Computed values

At the DFT-r2SCAN level, PbCl2-type strontium fluoride shows an energy of formation of -4.21 eV/atom. When SrF2 (Fm-3m) is measured, the formation enthalpy is -1216.3 kJ/mol (298 K).